Within r2SCAN, TiMoSi3C5 (space group P3m1) (-1% biaxial strain in the (0001) plane) is found to have a volume of 11 Å^3/atom.